DFT results

Compound & Space group & System & Method & Remark & Net magnetic moment [μB per atom] \\
\hline
LaFe$_{4}$Al$_{8}$ & I4/mmm, no. 139 & ferromagnetic order & LDA & - & 0.4 \\
CoRh$_{6}$Au & P4/mmm, no. 123 & - & HSE06 & not the ground state & 0.0 \\